triclinic SnMg₄N₄ (space group P1̄, #2)
functional: r²SCAN shifted to the HSE06 gap
static refractive index n(0): 2.30
optical dielectric constant: 5.27
refractive index n (λ = 589 nm): 2.52
birefringence Δn at long wavelengths: 0.108
birefringence (λ = 589 nm): 0.175
direct optical absorption onset E_onset at 1 μm⁻¹: 1.82 eV

tetragonal Pt₃ScSr₂As₄ (space group P4̄m2, #115)
functional: DFT (r2SCAN)
Bader partial charge averaged over Sr sites: 1.44 e
Bader partial charge averaged over Sc sites: 1.57 e
Bader partial charge averaged over Pt sites: -0.87 e
Bader partial charge averaged over As sites: -0.46 e

rhombohedral Zn₂Ni₁₅Y₂ (space group R3̄m, #166)
functional: DFT (r2SCAN)
EFG tensor eigenvalue V_zz for Y: 5.09 ×10²¹ V/m²
EFG asymmetry (Y): 0.00
EFG tensor eigenvalue V_zz for Zn: 3.88 ×10²¹ V/m²
EFG asymmetry (Zn): 0.00
unsigned quadrupole coupling constant (QCC) of Zn: 11.4 MHz
highest Zn NQR frequency: 3.43 MHz

monoclinic Zn₆CuPd (space group C2/m, #12)
functional: DFT (r2SCAN)
N(E_F): 0.23 per eV per atom

rhombohedral Mn₃VHf₂ (space group R3̄m, #166)
functional: DFT (r2SCAN)
saturation magnetization: 0.46 T
spin polarization at E_F: -31 %

orthorhombic Zn₃PdLa₃ (space group Imm2, #44)
functional: DFT (r2SCAN)
modulus of hydrostatic compression: 45.4 GPa

Nb2VPt (space group P42/mmc)
functional: DFT (r2SCAN)
V–V nearest-neighbor distance: 2.53 Å
Nb–Nb nearest-neighbor distance: 2.54 Å
first-neighbor distance r(Nb–Pt): 2.83 Å

tetragonal Nb₄CaO₆ (space group P4/mmm, #123)
functional: DFT (r2SCAN)
calculated electronic band gap: 0.00 eV